Calculated properties

Ba<sub>5</sub>Sn<sub>3</sub> in I4/mcm, #140, (112) surface plane | r2SCAN | surface energy σ 0.45 J m⁻²
Ti2Ag5B2 in P-3m1, (0001) surface | r2SCAN | surface energy σ 0.85 J m⁻²